Computed values

1. Pd₂ZnIn(110) surface in Fm-3m, no. 225, t_film = 8.9 Å: HSE (remark: doubtful: it includes the strain energy of another functional's geometry) surface energy γ 1.05 J m-2